HfSeS (P3m1) | r2SCAN+D3(BJ) | highest zone-centre vibration of the computed cell: 307.0 cm⁻¹
tetragonal Mg₂CuInSe₄ (I4̄2m), on the lattice of Mg2CuGaSe4 | GW (G₀W₀@HSE06) | calculated smallest direct gap: 2.179 eV